With HSE06, we obtain for interstitial F next to interstitial H in alpha-quartz SiO2 (P3221) (charge +1, spin 1/2, about C1 symmetry, nucleus: Si with 4 O at 1.60 to 1.81 Å and 1 F at 1.63 Å, 1.81 Å from the atom with the most spin) (remark: HSE06, which gave the structure, may spread the hole too far; the isotropic part lacks core polarization) an eigenvalue of A(²⁹Si) closest to zero of 19.5 MHz, an intermediate-magnitude principal value of the ²⁹Si hyperfine tensor of 22.4 MHz and a ²⁹Si HF tensor principal value A$_{ii}$ (largest in magnitude) of 22.6 MHz.
With HSE06, we obtain for a substitutional Sb impurity complexed with a single vacancy in Si (charge -2, spin 1/2, about D3d symmetry, nucleus: Si with 4 Si at 2.35 to 2.36 Å, 3.92 Å from the atom with the most spin, mean of 12 alike) (remark: probably depends on the cell's size; sensitive to the k-mesh; rough, as it's sensitive to the k-mesh; the isotropic part lacks core polarization) an eigenvalue of A(²⁹Si) closest to zero of -6.32 MHz, an intermediate-magnitude principal value of the ²⁹Si hyperfine tensor of -6.48 MHz and a ²⁹Si HF tensor principal value A$_{ii}$ (largest in magnitude) of -7.67 MHz.
Calculations on Ge on N's site in β-Si3N4 (P63/m) (charge -2, spin 1/2, on the N site with 3 Si at a mean 1.74 Å, about Cs symmetry, nucleus: Si with 3 N at 1.77 to 1.83 Å and 1 Ge at 2.19 Å, with the most spin) with HSE06 (remark: this charge is never the stable one; the isotropic part lacks core polarization) yield an eigenvalue of A(²⁹Si) closest to zero of -324 MHz, an intermediate-magnitude principal value of the ²⁹Si hyperfine tensor of -331 MHz and a ²⁹Si HF tensor principal value A$_{ii}$ (largest in magnitude) of -415 MHz.
Calculations on a F atom occupying a C lattice site complexed with a vacant Si site in 4H-SiC (P6$_{3}$mc) (4H polytype, charge +1, spin 1, on the hexagonal site of Si and the quasi-cubic site of C, about Cs symmetry, nucleus: Si with 4 C at 1.82 to 1.90 Å, 1.82 Å from the atom with the most spin) with HSE06 (remark: the isotropic part lacks core polarization) yield an eigenvalue of A(²⁹Si) closest to zero of 10.7 MHz, an intermediate-magnitude principal value of the ²⁹Si hyperfine tensor of 12.1 MHz and a ²⁹Si HF tensor principal value A$_{ii}$ (largest in magnitude) of 13.1 MHz.